DFT results

We ran DFT-PBEsol on delta′-Ti2N (space group I41/amd) and found that its density of states within about 0.2 eV of the Fermi level is 0.414 states/eV per atom.

When CaPtSiGe2 (space group I4mm) (-1.2% biaxial strain in the (110) plane) is calculated with PET-OMat-S (machine-learned potential), the volume is 19.3 Å³/atom.

We ran DFT-PBEsol on 33R-silicon carbide (-1.5% biaxial strain in the (0001) plane) and found that its lowest optical phonon at the zone centre (negative if imaginary) is 81.66 cm⁻¹, its mean electronic relative permittivity is 7.131, its long-wavelength refractive index (mean over directions) is 2.670 and its birefringence (extraordinary less ordinary index) is 0.074. When unstrained SiC (α (4H or 6H)) is measured, the size of the birefringence is 0.043 (single crystal, at 589 nm). When unstrained SiC (α) is measured, the electronic permittivity is 6.7 (from n squared). When unstrained SiC (α, P63mc) is measured, the refractive index is 2.55.

We ran HISS on Ag3NbS2TeSe (space group Cm) (+2% biaxial strain in the (001) plane, other dimensions held) and found that its theoretical band gap is 2.29 eV.

When SrH2PbO2Cl2 (space group Cm) is calculated with DFT-HSE06, the mean distance from Cl to its 2 nearest neighbours is 2.739 Å.

We ran rev-vdW-DF2 on Pb4GeCSn2 (space group R3m) and found that its density of states within about 0.4 eV of the Fermi level is 0.363 states/eV per atom, its shear modulus (Hill average) is 9.43 GPa, its Young's modulus (Hill average) is 25.60 GPa, its highest zone-centre vibration of the computed cell is 571.2 cm⁻¹, its Poisson's ratio (Hill average) is 0.358 and its longitudinal speed of sound in a polycrystal is 2.444 km/s.

When PbSn2S2Se (space group Cmc21) is calculated with DFT-PBEsol, the hole mass (harmonic mean over directions) is 0.263 m_e.

We ran LDA+U on Mg3Zn2Se5 (space group I-4m2) and found that its volume is 23.5 Å³/atom.